[r²SCAN] cubic indium oxide, fluorine–carbon complex (F_O–C_O), q = -1, point group C1: average C–In bond length over 4 bonds to the defect C = 2.132 Å, average F–In bond length over 2 bonds to the defect F = 2.210 Å, total spin moment m_spin = 0 μ_B